DFT results

Formula; Symmetry; System; Theory; Remark; Calculated band-gap energy [eV]
Sc₄ZrAg intermetallic; No. 123; biaxially strained by +0.8% in the (001) plane; HSE06; -; 0.0
calcium bismuth niobium oxide Ca₂BiNbO₆; No. 12; uniaxial strain ε = -3% along [010]; DD-r²SCANH; -; 3.3
GaAlNBi; P3m1; -; HSE06; -; 0.0
Au2In2C3; R3m; -; revTPSS; -; 0.0
chromium aluminum oxide Cr₆Al₂O; No. 164; -; HSE12s; -; 0.0
Sn₄NO; No. 109; -; HSE06; -; 0.0
ferrous pyrophosphate; No. 12; uniaxial strain ε = +1% along [010]; HSE06; doubtful: this method may have relaxed the cell to another structure than the given one; 1.3
Au₄Ag₂Cd₃ intermetallic; No. 12; biaxially strained by -2.4% in the (010) plane; HSE06; -; 0.0